Calculations on Ca on Ti's site in Ti5Si3 [P63/mcm] (the lowest of the inequivalent sites) with r²SCAN yield a μ(Ca) of 0 Bohr magnetons, a V_rel of 12.0 Å^3, a nearest Ca–Si separation of 2.67 Å and a nearest Ca–Ti separation of 3.13 Å.